GGA-PBEsol gives Zn5MgSe6 (P-62m) a volume of 22 Å³/atom.
PET-OMat-S (machine-learned potential) gives CoSr2Ge (R3m) (-2% [0001] uniaxial strain) a volume of 31 Å³/atom.
DFT-LDA gives NiAl2 (Fm-3m) (on the lattice of PdAl2) a bulk modulus of 66 GPa.
r2SCAN meta-GGA predicts that Sn3Ga2Cd2 (P-1) (P-1 ordered phase, 50% dissimilar pairs) has a volume of 24 Å³/atom.
HSE06 hybrid DFT predicts that CrMgRbI6 (P312) has a density of 3.944 g/cm³, a mean distance to the nearest neighbour of 2.877 Å, a lattice constant a of 7.339 Å, a lattice constant c of 8.334 Å and a mean distance from the I site to its 2 nearest neighbours of 2.828 Å.
BEEF-vdW predicts that RhPdNi2Ga2 (P4mm) has a density of states within about 0.2 eV of the Fermi level of 0.773 states/eV per atom.
DFT-LDA predicts that Ga4AlP5 (I-4m2) (at 1.5 GPa) has a computed smallest direct gap of 1.404 eV.
r2SCAN meta-GGA predicts that GaRe2C (C2/m) has a volume of 13 Å³/atom.
r2SCAN meta-GGA gives ZrFe2B4 (Immm) a net moment of 0.4 μB/atom.
r2SCAN+D3(BJ) predicts that GaCl3 (P-1) (under 8 GPa) has a computed smallest direct gap of 3.785 eV.
MEAM (force field) gives FeCr3 (Cmcm) (biaxially strained by -0.8% in the (001) plane) a volume of 12 Å³/atom.
M06-SX gives BaCaP2Te3Se3 (P1) a computed smallest direct gap of 2.330 eV.
GGA-PBEsol predicts that ZnMgTe2O8 (P2) (remark: without LO-TO splitting) has a top optical phonon of 780 cm-1.
GGA-PBEsol predicts that Nb5V2 (I4/mmm) (-2.4% biaxial strain in the (001) plane) has a computed band gap of 0.0 eV.
MS2 predicts that 1:2 ordered perovskite Ta2MgBa3O9 (under 6 GPa) has a computed smallest direct gap of 3.800 eV.
PBEsol0 gives Cd2Hg2S3Se (Pm) (-1.5% biaxial strain in the (010) plane) a computed band gap of 1.5 eV.